{"formula": "InGaZnO4 quenched into the amorphous state at 270 K ps⁻¹", "case": "In atom (with a share of the trapped electrons; neighbours O at 2.08, 2.11 and 2.21 Å; nearest metal Ga at 2.74 Å; 1.24 Å from the defect) at an O vacancy (charge 0; the missing O was bonded to 1 In, 2 Ga and 1 Zn; nearest metals In at 1.2 Å, Ga at 1.7 Å, Ga at 2.3 Å, Zn at 2.6 Å and In at 3.6 Å)", "xc": "r²SCAN", "remark": "a learned potential made the glass", "excess s-electron population in the atomic sphere over that of the same atom in the absence of the defect": 0.14}
{"formula": "amorphous Ga-Zn oxide (Ga:Zn = 2:1)", "case": "Zn atom (with a share of the trapped electrons; neighbours O at 1.83 and 2.14 Å; nearest metal Ga at 2.35 Å; 1.29 Å from the defect) at an O vacancy (charge 0; the missing O was bonded to 1 Ga and 2 Zn; nearest metals Zn at 1.3 Å, Ga at 1.8 Å, Zn at 2.8 Å, Ga at 3.0 Å and Zn at 3.1 Å)", "xc": "r²SCAN", "remark": "a learned potential made the glass; includes a lasting rearrangement of the glass", "excess s-electron population in the atomic sphere over that of the same atom in the absence of the defect": 0.15}
{"formula": "amorphous oxide with a metal composition of In:Ga:Zn = 2:1:3", "case": "Zn atom (with a share of the trapped electrons; neighbours O at 1.94, 2.03 and 2.05 Å; nearest metal In at 2.80 Å; 1.71 Å from the defect) at an O vacancy (charge 0; the missing O was bonded to 1 In, 1 Ga and 2 Zn; nearest metals Zn at 1.7 Å, In at 1.7 Å, Ga at 2.0 Å, Zn at 2.4 Å and Zn at 3.5 Å)", "xc": "r²SCAN", "remark": "a learned potential made the glass; it may ionize in a larger cell; includes a lasting rearrangement of the glass", "excess s-electron population in the atomic sphere over that of the same atom in the absence of the defect": 0.05}
{"formula": "amorphous oxide with a metal composition of In:Ga:Zn = 1:3:6", "case": "In atom (with a share of the trapped electrons; neighbours O at 2.09, 2.29, 2.37 and 2.52 Å; nearest metal Zn at 2.97 Å; 1.81 Å from the defect) at an O vacancy (charge 0; the missing O was bonded to 2 In, 1 Ga and 1 Zn; nearest metals Zn at 1.8 Å, In at 1.8 Å, Ga at 2.3 Å, In at 2.6 Å and Zn at 3.3 Å)", "xc": "r²SCAN", "remark": "a learned potential made the glass; it may ionize in a larger cell", "excess s-electron population in the atomic sphere over that of the same atom in the absence of the defect": 0.21}
{"formula": "amorphous oxide with a metal composition of In:Ga:Zn = 1:2:1", "case": "Ga atom (with a share of the trapped electrons; neighbours O at 1.83, 1.86 and 1.89 Å; nearest metal In at 2.70 Å; 4.4 Å from the defect) at interstitial H (charge -1; as a hydroxyl; nearest metals In at 2.6 Å, Ga at 2.6 Å, In at 2.6 Å, Ga at 2.9 Å and Ga at 3.3 Å)", "xc": "r²SCAN", "remark": "a learned potential made the glass; metals trap two of the electrons, and in HSE06 such forms are almost never as stable as charge +1; includes a lasting rearrangement of the glass", "excess s-electron population in the atomic sphere over that of the same atom in the absence of the defect": 0.05}
{"formula": "amorphous oxide with a metal composition of In:Ga:Zn = 1:1:2", "case": "Zn atom (with a share of the trapped electrons; neighbours O at 1.93, 2.01 and 2.04 Å; nearest metal Zn at 2.47 Å; 2.51 Å from the defect) at interstitial H (charge -1; as a hydroxyl; nearest metals Ga at 2.3 Å, Zn at 2.4 Å, Zn at 2.5 Å, Ga at 2.6 Å and In at 2.8 Å)", "xc": "r²SCAN", "remark": "a learned potential made the glass; metals trap two of the electrons, and in HSE06 such forms are almost never as stable as charge +1; includes a lasting rearrangement of the glass", "excess s-electron population in the atomic sphere over that of the same atom in the absence of the defect": 0.08}
{"formula": "amorphous In-Ga-Zn oxide (In:Ga:Zn = 2:1:2)", "case": "In atom (with a share of the trapped electrons; neighbours O at 2.17, 2.17, 2.37, 2.47 and 2.56 Å; nearest metal In at 2.79 Å; 3.9 Å from the defect) at an O vacancy holding one H (charge -1; as H on metal; the missing O was bonded to 1 In, 1 Ga and 1 Zn; nearest metals Ga at 1.9 Å, Zn at 1.9 Å, In at 2.2 Å, In at 3.5 Å and Ga at 3.5 Å)", "xc": "r²SCAN", "remark": "a learned potential made the glass; it may ionize in a larger cell; metals trap two of the electrons, and in HSE06 such forms are almost never as stable as charge +1", "excess s-electron population in the atomic sphere over that of the same atom in the absence of the defect": 0.18}
{"formula": "amorphous In-Ga oxide (In:Ga = 3:1)", "case": "In atom (with a share of the trapped electrons; neighbours O at 2.11, 2.12 and 2.13 Å; nearest metal Ga at 2.59 Å; 3.33 Å from the defect) at interstitial H (charge -1; as a hydroxyl; nearest metals Ga at 2.5 Å, In at 2.6 Å, In at 2.9 Å, Ga at 3.0 Å and In at 3.1 Å)", "xc": "r²SCAN", "remark": "a learned potential made the glass; metals trap two of the electrons, and in HSE06 such forms are almost never as stable as charge +1", "excess s-electron population in the atomic sphere over that of the same atom in the absence of the defect": 0.17}
{"formula": "amorphous In-Ga-Zn oxide (In:Ga:Zn = 1:3:2)", "case": "Ga atom (with a share of the trapped electrons; neighbours O at 1.87, 1.90 and 1.91 Å; nearest metal Zn at 2.51 Å; 3.59 Å from the defect) at an O vacancy holding one H (charge -1; as H on metal; the missing O was bonded to 2 In, 1 Ga and 1 Zn; nearest metals In at 2.0 Å, In at 2.2 Å, Ga at 2.2 Å, Zn at 2.3 Å and Ga at 3.5 Å)", "xc": "r²SCAN", "remark": "a learned potential made the glass; metals trap two of the electrons, and in HSE06 such forms are almost never as stable as charge +1", "excess s-electron population in the atomic sphere over that of the same atom in the absence of the defect": 0.08}
{"formula": "amorphous oxide with a metal composition of In:Ga:Zn = 1:1:4", "case": "Zn atom (with a share of the trapped electrons; neighbours O at 1.97, 2.02 and 2.14 Å; nearest metal Zn at 2.55 Å; 1.67 Å from the defect) at an O vacancy (charge 0; the missing O was bonded to 4 Zn; nearest metals Zn at 1.7 Å, Zn at 1.9 Å, Zn at 1.9 Å, Zn at 3.0 Å and In at 3.4 Å)", "xc": "r²SCAN", "remark": "a learned potential made the glass", "excess s-electron population in the atomic sphere over that of the same atom in the absence of the defect": 0.04}
{"formula": "amorphous In-Ga mixed oxide with a molar In-to-Ga ratio of 1:1", "case": "Ga atom (with a share of the trapped electrons; neighbours O at 1.84, 1.94, 2.04 and 2.12 Å; nearest metal In at 2.76 Å; 1.73 Å from the defect) at an O vacancy (charge 0; the missing O was bonded to 3 In and 1 Ga; nearest metals Ga at 1.7 Å, In at 2.0 Å, In at 2.5 Å, In at 2.7 Å and In at 3.2 Å)", "xc": "r²SCAN", "remark": "a learned potential made the glass; it may ionize in a larger cell", "excess s-electron population in the atomic sphere over that of the same atom in the absence of the defect": 0.10}
{"formula": "amorphous In-Ga-Zn oxide (In:Ga:Zn = 10:1:1)", "case": "In atom (with a share of the trapped electrons; neighbours O at 2.12, 2.16, 2.18, 2.25 and 2.48 Å; nearest metal In at 2.74 Å; 5.03 Å from the defect) at interstitial H (charge -1; as a hydroxyl; nearest metals In at 2.6 Å, Zn at 2.6 Å, In at 2.7 Å, In at 2.8 Å and Zn at 2.9 Å)", "xc": "r²SCAN", "remark": "a learned potential made the glass; it may ionize in a larger cell; metals trap two of the electrons, and in HSE06 such forms are almost never as stable as charge +1", "excess s-electron population in the atomic sphere over that of the same atom in the absence of the defect": 0.11}
{"formula": "amorphous In-Zn oxide (In:Zn = 1:1)", "case": "In atom (with a share of the trapped electrons; neighbours O at 2.04, 2.42 and 2.43 Å; H at 2.35 Å; nearest metal In at 2.82 Å; 2.22 Å from the defect) at an O vacancy holding one H (charge -1; as H on metal; the missing O was bonded to 1 In and 3 Zn; nearest metals Zn at 1.8 Å, Zn at 2.1 Å, In at 2.2 Å, Zn at 2.4 Å and Zn at 3.3 Å)", "xc": "r²SCAN", "remark": "a learned potential made the glass; it may ionize in a larger cell; metals trap two of the electrons, and in HSE06 such forms are almost never as stable as charge +1", "excess s-electron population in the atomic sphere over that of the same atom in the absence of the defect": 0.21}
{"formula": "amorphous oxide with a metal composition of In:Ga:Zn = 1:4:1", "case": "In atom (with a share of the trapped electrons; neighbours O at 2.10, 2.13 and 2.59 Å; nearest metal In at 2.88 Å; 2.77 Å from the defect) at interstitial H (charge -1; as a hydroxyl; nearest metals Ga at 2.6 Å, In at 2.7 Å, In at 2.8 Å, In at 2.9 Å and Zn at 2.9 Å)", "xc": "r²SCAN", "remark": "a learned potential made the glass; metals trap two of the electrons, and in HSE06 such forms are almost never as stable as charge +1; includes a lasting rearrangement of the glass", "excess s-electron population in the atomic sphere over that of the same atom in the absence of the defect": 0.28}
{"formula": "amorphous oxide with a metal composition of In:Ga:Zn = 4:2:3", "case": "Ga atom (with a share of the trapped electrons; neighbours O at 1.89, 1.92 and 1.92 Å; nearest metal Zn at 2.53 Å; 1.62 Å from the defect) at an O vacancy (charge 0; the missing O was bonded to 1 In, 1 Ga and 1 Zn; nearest metals Ga at 1.6 Å, Zn at 1.7 Å, In at 2.3 Å, In at 3.0 Å and Zn at 3.1 Å)", "xc": "r²SCAN", "remark": "a learned potential made the glass", "excess s-electron population in the atomic sphere over that of the same atom in the absence of the defect": 0.10}
{"formula": "amorphous In-Ga-Zn oxide (In:Ga:Zn = 2:1:1)", "case": "In atom (with a share of the trapped electrons; neighbours O at 2.17, 2.18 and 2.44 Å; H at 2.10 Å; nearest metal In at 3.03 Å; 1.89 Å from the defect) at an O vacancy holding one H (charge -1; as H on metal; the missing O was bonded to 2 In and 1 Ga; nearest metals In at 1.9 Å, Ga at 2.1 Å, In at 2.3 Å, Zn at 2.7 Å and Zn at 3.2 Å)", "xc": "r²SCAN", "remark": "a learned potential made the glass; it may ionize in a larger cell; metals trap two of the electrons, and in HSE06 such forms are almost never as stable as charge +1", "excess s-electron population in the atomic sphere over that of the same atom in the absence of the defect": 0.17}